First-principles data

## Sr2Pa2O5Se2 (I4/mmm)
r2SCAN results
m* of holes parallel to the (001) plane: 0.75 m₀

## CsPrS2 (P63/mmc)
r²SCAN+rVV10 results
S quadrupolar coupling magnitude: 0.065 MHz
max. NQR freq. (S): 0.033 MHz

## CoLaCa2Sr (P4/mmm)
r2SCAN results
site-averaged Co spin moment (incl. induced contributions): 0.58 Bohr magnetons

## La4CoCu (P21/m)
r2SCAN results
DOS at E_F: 1.01 per eV per atom

## RhMnCs2S4 (C2/c)
r²SCAN+rVV10 results
electron effective mass m*: 2.60 m₀

## Cu3Ca5 (I4/mcm)
r2SCAN results
remark: metallic, and in good metals electrons carry most of the heat
ratio of bulk to shear moduli (K/G): 2.24
longitudinal sound velocity v_L: 4.17 km s⁻¹
S-wave velocity V_S: 2.20 km s⁻¹
Debye velocity: 2.46 km s⁻¹
θ_Debye: 245 K
theoretical minimum κ_L: 0.53 W/(m K)

## UFeI6 (C2/m)
r²SCAN+U+rVV10 results
⟨q_Bader⟩(Fe): 1.03 e
⟨q_Bader⟩(U): 1.95 e
⟨q_Bader⟩(I): -0.50 e

## Al2CaTe4 (I422)
r²SCAN+rVV10 results
bulk modulus B: 31 GPa

## LiIrSb (P4/nmm)
r2SCAN results
density of states at the Fermi energy including spin-orbit interaction: 0.48 per eV per atom

## MnMo4 (I4/m)
r2SCAN results
mean Bader atomic volume of molybdenum: 16.0 Å^3
mean Bader atomic volume of manganese: 12.4 Å^3

## CuFr2F6 (I4/mmm)
r2SCAN results
size of the spin moment per copper atom with spin-orbit interaction included: 0.52 Bohr magnetons
total spin magnetic moment with spin-orbit coupling: 1.00 μB per formula unit

## V3SrO7 (Pmmn)
r²SCAN+U results
magnetic moment per atom: 0.00 Bohr magnetons per atom

## AgCuZr4 (P4/mmm)
r2SCAN results
λ at the reflectance dip: 560 nm
reflectance at the dip: 56 %

## Au3P (Pmmn)
r2SCAN results
resistivity–mean free path product along the worst axis: 33.5 ×10⁻¹⁶ Ω m²

## MgFeRu2C (P4/mmm)
r2SCAN results
largest magnetic moment from the spin density integrated over an atomic sphere: 2.49 Bohr magnetons

## OsCa2NaO6 (P2_1/c)
HSE06 results
max. abs. magnetic moment per Os atom (within atomic spheres): 0.43 Bohr magnetons